DFT results

compound & case & theory & remark & initial-state chemical shift of the O 1s binding energy from its mean in the defect-free film [eV] & initial-state ΔBE(O 1s) vs. the same atom without the defect [eV] \\
\hline
a-GaZnO (Ga:Zn = 1:5) & O atom (bonded to 4 Zn; 3.75 Å from the defect) at an O vacancy with one H 2.5 Å away (charge -1; as H on metal; the missing O was bonded to 1 Ga and 3 Zn; the metals nearest to the vacant site are Ga at 1.6 Å, Zn at 1.6 Å, Zn at 1.7 Å, Zn at 2.5 Å and Ga at 3.2 Å) & DFT (r2SCAN) & not checked against measurements; a learned potential made the glass; metals trap two of the electrons, and in HSE06 such forms are almost never as stable as charge +1; without the cell's charged background, about 0.2 eV higher per unit of positive charge; with the core hole its sign may differ & -0.48 & 0.01 \\
amorphous In-Ga-Zn-O (In:Ga:Zn = 3:2:1) & O atom (bonded to 2 In, 1 Ga and 1 Zn; 2.84 Å from the defect) at interstitial H (charge +1; as a hydroxyl; nearest metals Ga at 2.4 Å, In at 2.6 Å, Ga at 2.7 Å, Ga at 3.1 Å and Ga at 3.2 Å) & DFT (r2SCAN) & not checked against measurements; a learned potential made the glass; includes a lasting rearrangement of the glass; without the cell's charged background, about 0.2 eV higher per unit of positive charge; with the core hole its sign may differ & -0.04 & 0.12 \\
amorphous In-Ga-Zn-O (In:Ga:Zn = 5:1:6) & O atom (bonded to 1 In, 1 Ga and 2 Zn; 2.58 Å from the defect) at interstitial H (charge -1; as H on metal; nearest metals In at 1.9 Å, In at 2.1 Å, Zn at 2.7 Å, Zn at 2.9 Å and In at 3.1 Å) & DFT (r2SCAN) & not checked against measurements; a learned potential made the glass; usually not the lowest form at this charge; without the cell's charged background, about 0.2 eV higher per unit of positive charge; with the core hole its sign may differ & 0.06 & -0.09 \\
amorphous In-Ga-Zn oxide (In:Ga:Zn = 1:2:1) & O atom (of a hydroxyl; neighbours Ga at 1.88 Å (which has 4 O), Zn at 2.07 Å (4 O); H at 0.969 Å; 0.97 Å from the defect) at interstitial H (charge -1; as a hydroxyl; nearest metals Ga at 2.4 Å, Zn at 2.6 Å, In at 3.0 Å, Ga at 3.1 Å and Ga at 3.5 Å) & DFT (r2SCAN) & not checked against measurements; a learned potential made the glass; it may ionize in a larger cell; metals trap two of the electrons, and in HSE06 such forms are almost never as stable as charge +1; without the cell's charged background, about 0.2 eV higher per unit of positive charge; with the core hole its sign may differ & 1.15 & 1.14 \\
amorphous In-Ga-Zn-O (In:Ga:Zn = 2:1:1) & O atom (bonded to 4 In; 2.50 Å from the defect) at an O vacancy with one H 2.6 Å away (charge -1; as H on metal; the missing O was bonded to 3 In; the metals nearest to the vacant site are In at 1.7 Å, In at 1.8 Å, In at 2.3 Å, In at 3.1 Å and Ga at 3.4 Å) & DFT (r2SCAN) & not checked against measurements; a learned potential made the glass; it may ionize in a larger cell; metals trap two of the electrons, and in HSE06 such forms are almost never as stable as charge +1; without the cell's charged background, about 0.2 eV higher per unit of positive charge; with the core hole its sign may differ & -0.13 & -0.43 \\
Ga2O3 in the amorphous phase & O atom (bonded to 3 Ga; 3.21 Å from the defect) at interstitial H (charge +1; as a hydroxyl; nearest metals Ga at 2.5 Å, Ga at 2.5 Å, Ga at 2.7 Å, Ga at 2.9 Å and Ga at 3.1 Å) & DFT (r2SCAN) & not checked against measurements; a learned potential made the glass; without the cell's charged background, about 0.2 eV higher per unit of positive charge; with the core hole its sign may differ & 0.51 & 0.05 \\
amorphous In-Ga-Zn-O (In:Ga:Zn = 3:1:1) & O atom (bonded to 3 In; to 4 In without the defect; 3.27 Å from the defect) at an O vacancy (charge 0; the missing O was bonded to 2 In, 1 Ga and 1 Zn; nearest metals Ga at 1.4 Å, In at 2.0 Å, In at 2.2 Å, Zn at 2.6 Å and Ga at 3.2 Å) & DFT (r2SCAN) & not checked against measurements; a learned potential made the glass; it may ionize in a larger cell; with the core hole its sign may differ & 0.14 & -0.26 \\
amorphous In-Ga-Zn-O (In:Ga:Zn = 1:3:2) & O atom (bonded to 1 In, 1 Ga and 2 Zn; 2.79 Å from the defect) at an O vacancy holding one H (charge -1; as H on metal; the missing O was bonded to 2 Ga and 1 Zn; nearest metals Ga at 1.6 Å, Zn at 1.7 Å, Ga at 1.9 Å, Ga at 2.9 Å and Zn at 3.4 Å) & DFT (r2SCAN) & not checked against measurements; a learned potential made the glass; it may ionize in a larger cell; metals trap two of the electrons, and in HSE06 such forms are almost never as stable as charge +1; without the cell's charged background, about 0.2 eV higher per unit of positive charge; with the core hole its sign may differ & 0.06 & -0.23 \\
a-InZnO (In:Zn = 1:1) & O atom (bonded to 2 In and 2 Zn; 3.30 Å from the defect) at an O vacancy (charge +2; the missing O was bonded to 4 In; nearest metals In at 2.6 Å, In at 2.7 Å, In at 2.7 Å, In at 2.8 Å and Zn at 3.4 Å) & DFT (r2SCAN) & not checked against measurements; a learned potential made the glass; includes a lasting rearrangement of the glass; without the cell's charged background, about 0.2 eV higher per unit of positive charge; with the core hole its sign may differ & 0.29 & 0.00 \\
a-GaZnO (Ga:Zn = 5:1) & O atom (bonded to 3 Ga; to 3 Ga and 1 Zn without the defect; 3.06 Å from the defect) at an O vacancy (charge 0; the missing O was bonded to 2 Ga and 1 Zn; nearest metals Ga at 1.3 Å, Zn at 1.8 Å, Ga at 2.4 Å, Ga at 2.9 Å and Zn at 3.5 Å) & DFT (r2SCAN) & not checked against measurements; a learned potential made the glass; with the core hole its sign may differ & 0.32 & -0.15 \\
amorphous In-Ga oxide (In:Ga = 1:5) & O atom (bonded to 2 In and 1 Ga; 3.44 Å from the defect) at an O vacancy holding one H (charge -1; as H on metal; the missing O was bonded to 1 In and 2 Ga; nearest metals Ga at 1.7 Å, In at 1.8 Å, Ga at 2.2 Å, Ga at 3.2 Å and Ga at 3.3 Å) & DFT (r2SCAN) & not checked against measurements; a learned potential made the glass; metals trap two of the electrons, and in HSE06 such forms are almost never as stable as charge +1; without the cell's charged background, about 0.2 eV higher per unit of positive charge; with the core hole its sign may differ & -0.27 & -0.17 \\
amorphous In-Ga-Zn oxide (In:Ga:Zn = 1:4:1) & O atom (bonded to 2 In and 1 Ga; 2.57 Å from the defect) at an O vacancy (charge 0; the missing O was bonded to 1 In and 2 Ga; nearest metals In at 1.2 Å, Ga at 1.6 Å, Ga at 3.2 Å, Ga at 3.3 Å and Ga at 3.4 Å) & DFT (r2SCAN) & not checked against measurements; a learned potential made the glass; includes a lasting rearrangement of the glass; with the core hole its sign may differ & -0.20 & -0.15 \\
a-InZnO (In:Zn = 1:3) & O atom (bonded to 2 In and 2 Zn; 3.24 Å from the defect) at an O vacancy holding two H (charge +2; as one H on metal and a hydroxyl; the missing O was bonded to 3 In and 1 Zn; nearest metals Zn at 1.7 Å, In at 2.0 Å, In at 2.6 Å, In at 3.0 Å and In at 3.6 Å) & DFT (r2SCAN) & not checked against measurements; a learned potential made the glass; without the cell's charged background, about 0.2 eV higher per unit of positive charge; with the core hole its sign may differ & -0.10 & 0.06 \\
a-InZnO (In:Zn = 2:1) & O atom (bonded to 2 In and 2 Zn; 3.52 Å from the defect) at an O vacancy holding one H (charge +1; as H on metal; the missing O was bonded to 3 In and 1 Zn; nearest metals In at 2.0 Å, Zn at 2.2 Å, In at 2.2 Å, In at 2.7 Å and Zn at 3.3 Å) & DFT (r2SCAN) & not checked against measurements; a learned potential made the glass; without the cell's charged background, about 0.2 eV higher per unit of positive charge; with the core hole its sign may differ & 0.23 & 0.12 \\
a-InGaZnO4 at a low density of 4.75 g/cm³ & O atom (bonded to 2 In and 1 Zn; 2.88 Å from the defect) at an O vacancy holding one H (charge +1; as H on metal; the missing O was bonded to 2 In and 1 Ga; nearest metals Ga at 1.7 Å, In at 2.2 Å, In at 2.3 Å, Ga at 3.0 Å and Zn at 3.1 Å) & DFT (r2SCAN) & not checked against measurements; a learned potential made the glass; without the cell's charged background, about 0.2 eV higher per unit of positive charge; with the core hole its sign may differ & -0.16 & 0.42 \\
amorphous In-Ga-Zn-O (In:Ga:Zn = 2:1:3) & O atom (bonded to 2 In, 1 Ga and 1 Zn; 3.85 Å from the defect) at an O vacancy (charge +2; the missing O was bonded to 2 Ga and 1 Zn; nearest metals Ga at 1.4 Å, Zn at 2.2 Å, Ga at 2.5 Å, Zn at 2.7 Å and Zn at 2.8 Å) & DFT (r2SCAN) & not checked against measurements; a learned potential made the glass; includes a lasting rearrangement of the glass; without the cell's charged background, about 0.2 eV higher per unit of positive charge; with the core hole its sign may differ & 0.27 & 0.25 \\
amorphous In-Zn oxide (In:Zn = 1:5) & O atom (bonded to 3 In and 1 Zn; 3.03 Å from the defect) at an O vacancy holding one H (charge +1; as H on metal; the missing O was bonded to 2 In and 2 Zn; nearest metals Zn at 1.9 Å, In at 2.2 Å, In at 2.4 Å, Zn at 2.7 Å and Zn at 3.6 Å) & DFT (r2SCAN) & not checked against measurements; a learned potential made the glass; without the cell's charged background, about 0.2 eV higher per unit of positive charge; with the core hole its sign may differ & 0.44 & 0.12 \\
amorphous In2O3 & O atom (bonded to 3 In; 3.40 Å from the defect) at interstitial H (charge -1; as a hydroxyl; nearest metals In at 2.6 Å, In at 2.7 Å, In at 2.7 Å, In at 2.8 Å and In at 2.9 Å) & DFT (r2SCAN) & not checked against measurements; a learned potential made the glass; it may ionize in a larger cell; metals trap two of the electrons, and in HSE06 such forms are almost never as stable as charge +1; includes a lasting rearrangement of the glass; without the cell's charged background, about 0.2 eV higher per unit of positive charge; with the core hole its sign may differ & -0.79 & -0.16 \\
amorphous In-Ga-Zn-O (In:Ga:Zn = 2:3:1) & O atom (bonded to 2 In and 1 Ga; to 3 In and 1 Ga without the defect; 3.43 Å from the defect) at interstitial H (charge -1; as a hydroxyl; nearest metals In at 2.6 Å, Ga at 2.6 Å, In at 2.7 Å, Ga at 2.8 Å and In at 2.8 Å) & DFT (r2SCAN) & not checked against measurements; a learned potential made the glass; metals trap two of the electrons, and in HSE06 such forms are almost never as stable as charge +1; includes a lasting rearrangement of the glass; without the cell's charged background, about 0.2 eV higher per unit of positive charge; with the core hole its sign may differ & -0.65 & -0.26 \\
amorphous Ga-Zn oxide (Ga:Zn = 2:1) & O atom (bonded to 1 Ga and 2 Zn; 3.91 Å from the defect) at an O vacancy holding one H (charge +1; as H on metal; the missing O was bonded to 2 Ga and 1 Zn; nearest metals Ga at 1.7 Å, Zn at 3.0 Å, Ga at 3.0 Å, Ga at 3.2 Å and Ga at 3.5 Å) & DFT (r2SCAN) & not checked against measurements; a learned potential made the glass; includes a lasting rearrangement of the glass; without the cell's charged background, about 0.2 eV higher per unit of positive charge; with the core hole its sign may differ & -0.29 & -0.06 \\
a-GaZnO (Ga:Zn = 1:1) & O atom (bonded to 2 Ga and 1 Zn; 3.51 Å from the defect) at an O vacancy with one H 2.8 Å away (charge -1; as H on metal; the missing O was bonded to 2 Ga and 1 Zn; the metals nearest to the vacant site are Ga at 1.5 Å, Zn at 1.9 Å, Ga at 2.1 Å, Zn at 3.3 Å and Ga at 3.4 Å) & DFT (r2SCAN) & not checked against measurements; a learned potential made the glass; metals trap two of the electrons; without the cell's charged background, about 0.2 eV higher per unit of positive charge; with the core hole its sign may differ & -0.69 & -0.42 \\
amorphous In-Ga-Zn-O (In:Ga:Zn = 1:1:2) & O atom (bonded to 4 Zn; 2.64 Å from the defect) at an O vacancy (charge +2; the missing O was bonded to 4 Zn; nearest metals Zn at 1.9 Å, Zn at 2.2 Å, Zn at 2.4 Å, Zn at 2.7 Å and Zn at 2.9 Å) & DFT (r2SCAN) & not checked against measurements; a learned potential made the glass; without the cell's charged background, about 0.2 eV higher per unit of positive charge; with the core hole its sign may differ & 0.56 & 0.51 \\
amorphous In-Ga-Zn-O (In:Ga:Zn = 3:1:2) & O atom (bonded to 3 In and 1 Zn; 2.91 Å from the defect) at an O vacancy holding one H (charge +1; as H on metal; the missing O was bonded to 3 In and 1 Ga; nearest metals Ga at 1.9 Å, In at 2.2 Å, In at 2.3 Å, In at 2.7 Å and Zn at 3.0 Å) & DFT (r2SCAN) & not checked against measurements; a learned potential made the glass; without the cell's charged background, about 0.2 eV higher per unit of positive charge; with the core hole its sign may differ & 0.13 & 0.14 \\
a-InGaO (In:Ga = 1:2) & O atom (bonded to 3 Ga; 3.18 Å from the defect) at interstitial H (charge -1; as H on metal; nearest metals Ga at 1.5 Å, Ga at 2.5 Å, Ga at 3.0 Å, Ga at 3.1 Å and Ga at 3.3 Å) & DFT (r2SCAN) & not checked against measurements; a learned potential made the glass; usually not the lowest form at this charge; without the cell's charged background, about 0.2 eV higher per unit of positive charge; with the core hole its sign may differ & -0.48 & -0.44 \\